Crystal; Space group; System; Method; Remark; Result
UFe₂P₂; P4/nmm; +0.5% (001) biaxial strain; DFT (PBEsol); -; strain normal to the (001) plane -0.434 %
Ag2CdGeS2Se2; Fmm2; -; SevenNet-0 (machine-learned potential); -; "shear modulus (Hill average) 10.35 GPa; Young's modulus (Hill average) 28.90 GPa; Poisson's ratio (Hill average) 0.396; longitudinal speed of sound in a polycrystal 3.447 km/s; transverse speed of sound in a polycrystal 1.431 km/s; elastic Debye temperature 163.6 K"
Sr₂CuPd₃P₄; P4̄m2; -; WC; -; density of states within about 0.2 eV of the Fermi level 0.374 states/eV per atom
MnFe₃PtNi; Pmm2; -; DFT-LDA; doubtful; calculated band gap 0.0 eV